DFT results

Si(001)-(2×1):H surface with SB steps of the rebonded type, bare only at the reaction site, reaction AsH3(g) → AsH2* + H* (dissociative adsorption) at two neighbouring rebonded atoms at a step's foot (bare Ge and bare Ge), 4.73 nm² cell
functional: r2SCAN+rVV10
d(As–Ge) at the TS (bond formed): 2.45 Å
d(H–Ge) at the TS (bond formed): 2.10 Å
transition-state interatomic distance of the As–H bond broken in the reaction: 1.65 Å
lower-bound estimate of the transition structure's imaginary frequency: 358 cm-1